DFT results

Calculations on a nanosheet of RhAsI with DFT-LDA (remark: doubtful) yield a mean density of states in a window of roughly ±0.4 eV centred on EF of 0.589 states/eV per atom. Calculations on ordered In0.5AlGa0.5O3 [R3, rhombohedral] with r2SCAN meta-GGA yield an incompressibility of 218 GPa. With PET-MAD-S 1.6 (machine-learned potential), we obtain for an Al substitutional on Ge (Al_Ge) (site 1 of 4) in Sn3Ge4SeTe6 [Cm, monoclinic] (1 in 12) a ΔE_sub of -0.50 eV. Calculations on the ordered Mg0.25Hg0.25Zn0.5O(11-20) surface [P3m1, trigonal] (6.7 Å film) with DFT (PBE) yield a surface formation energy of 0.65 J/m2. With DFT (PBEsol), we obtain for rutile MoO2 [P4_2/mnm, tetragonal] a theoretical band gap of 0.00 eV. With BLYP, we obtain for CuAgCr2Ti2S8 [Imm2, orthorhombic] (remark: doubtful: it includes the strain energy of another functional's geometry) a mixing enthalpy with respect to Imma CuCrTiS4 and Imma AgCrTiS4 of 6.956 meV per atom. With TPSS, we obtain for the ordered In0.4Ga0.6P0.2As0.8(100) surface [I-4m2, tetragonal] (8.2 Å film) (remark: doubtful: it includes the strain energy of another functional's geometry) a surface formation energy of 0.51 J/m2. With PET-OMAD-S (machine-learned potential), we obtain for PtPd2Bi3 [R-3c, rhombohedral] a formation energy per atom of -0.31 eV/atom. Calculations on MnCoAs [Pmm2, orthorhombic] with PET-OMat-S (machine-learned potential) yield a minimum optical phonon frequency ω_min at the Γ point (imaginary modes negative) of 86.28 cm^-1. With DFT (PBEsol), we obtain for a Se substitutional on Br (Se_Br) in a sheet of Ca2CuO2Br2 (1 in 8) a mean density of states in a window of roughly ±0.4 eV centred on EF of 0.184 states/eV per atom. With DFT (PBE), we obtain for the TiPtSi2(100) surface [Pmn2_1, orthorhombic] (3.6 Å film) a CBM depth below vacuum of 3.82 eV. With rev-vdW-DF2, we obtain for neutral antisite Sc on the Au sublattice (Sc_Au) in Sc2AuGaTe5 [P3m1, trigonal] (36-atom cell, from the pure elements) a ΔEf of -3.06 eV. Calculations on neutral antisite P on the Ga sublattice (P_Ga) (site 3 of 6) in Ga3PAs2 [P3m1, trigonal] (36-atom cell, from the pure elements) with DFT-LDA yield a ΔEf of 2.57 eV. Calculations on the ferroelectric LiTaO3(11-20) surface [R3c, rhombohedral] (7.8 Å film) with WC (remark: doubtful: it includes the strain energy of another functional's geometry) yield a surface formation energy of 1.53 J/m2. Calculations on the (010) surface of WTa2 [Fmmm] (6.9 Å film) with PET-OMAD-S (machine-learned potential) yield a surface formation energy of 2.82 J/m2. With SevenNet-l3i5 (machine-learned potential), we obtain for LuYIr6C4 [P6/mmm] an average volume per atom of 13.0 Å3/atom. With DFT (PBEsol), we obtain for the Ni3C(10-10) surface [R-3c, rhombohedral] (6.5 Å film) a nearest-neighbor distance averaged over all atoms of 1.816 Å, a vertical distance between the film's topmost and bottommost nuclei of 5.191 Å and a shortest interatomic distance d_min of 1.759 Å. Calculations on a C substitutional on N (C_N) (site 1 of 8) in ordered Ge1.5Si1.5N4 [Pm, monoclinic] (6.25% C) with HSE06@PBE (remark: doubtful) yield a theoretical width of the largest electronic gap close to EF of 1.833 eV. Calculations on the Ag3Ge(11-20) surface [P-6m2, hexagonal] (8.6 Å film) with DFT-LDA yield a nearest-neighbor distance averaged over all atoms of 2.708 Å, a vertical distance between the film's topmost and bottommost nuclei of 7.247 Å and a shortest interatomic distance d_min of 2.663 Å. Calculations on the (110) surface of W2Mo [Cmme] (3.8 Å film) with DFT (PBE) yield a mean density of states in a window of roughly ±0.2 eV centred on EF of 1.050 states/eV per atom. Calculations on RhCoAl2 [P4/mmm, tetragonal] with DFT (PBE) yield a longitudinal wave velocity of the polycrystalline aggregate of 6.797 km s⁻¹, a speed of sound (shear waves, polycrystal) of 3.883 km s⁻¹ and a Debye temperature derived from elastic moduli of 552.2 K. With r2SCAN meta-GGA, we obtain for the TaW2Si6(100) surface [C2/m, monoclinic] (7.9 Å film) a theoretical band gap of 0.00 eV. Calculations on the alpha-MgH2(001) surface [P4_2/mnm, tetragonal] (13.5 Å film) with PET-OMat-S (machine-learned potential) yield a surface formation energy of 0.69 J/m2. Calculations on the Ru2P(010) surface [Pnma, orthorhombic] (5.8 Å film) with DFT (PBE) yield a mean density of states in a window of roughly ±0.2 eV centred on EF of 1.129 states/eV per atom. With DFT (PBEsol), we obtain for Sn substituting for Al (next to 12 Al) in CuAl3 [P4/mmm] (1 in 24) a ΔE_sub of 0.56 eV. As measured, MoTe2 (P63/mmc) has an ionisation energy of 4.9 eV ((0001) face, photoemission). Calculations on a sheet of 2H-MoTe2 [P63/mmc] (1 layer) with HSE06@PBE yield an E_vac − E_VBM of 4.96 eV. Calculations on Au2AgSn [Fm-3m, cubic] with r2SCAN+rVV10 yield a theoretical band gap of 0.00 eV. When OsSi (P213) is measured, the band gap is 0.34 eV (direct). Calculations on FeSi-type OsSi [P2_13, cubic] with DFT (PBE) yield a theoretical width of the largest electronic gap close to EF of 0.506 eV and a theoretical ε(lowest unoccupied) − ε(highest occupied) of 0.506 eV. Calculations on a neutral missing Al atom (v_Al) in ordered In0.5Al0.5N [P3m1, trigonal] (36-atom cell) with DFT (PBE) yield a mean radial displacement of the defect's first coordination shell (positive outward) of 0.388 Å and a displacement d_max of the most displaced host atom of 0.416 Å. In experiments on SnO2 (P42/mnm), the ionisation energy is 7.9 eV (valence band maximum relative to vacuum). With r2SCAN meta-GGA, we obtain for the SnO2(0001) surface [P3_221, trigonal] (8.3 Å film) an E_vac − E_VBM of 7.68 eV. With DFT (PBEsol), we obtain for the SbBN2(11-20) surface [R3m, rhombohedral] (7.2 Å film) (remark: doubtful: the cells may differ in a second way, such as a distortion that only some of them made, so their differences needn't come from the stated change) a surface formation energy of -1.57 J/m2. With DFT (PBE), we obtain for a nanosheet of Ga3Te2Se a theoretical band gap of 1.43 eV.